transition-state theory on optB88-vdW//r2SCAN+rVV10 predicts that MoCl5 adsorbed on a full inhibitor layer of acetic acid (bound by AcOH → C2H3O2* + H*; 3.2 per nm²) on bare C54 TiSi2(001) surface (in-plane cell area 1.57 nm², pressure of the gas 10 Pa) (remark: not checked against measurements; the slab has a lower form; with estimated vibrations) has a log10 of the fractional coverage of physisorbed or chemisorbed intact molecules in equilibrium with the gas at 400 °C, not counting reactions of -3.8.
r²SCAN gives N bound to a monovacancy in ruthenium (P63/mmc, hexagonal) (N coordinated by 3 Ru) (remark: rough, from a coarse k-mesh) a relaxation volume of 0.1 Å3.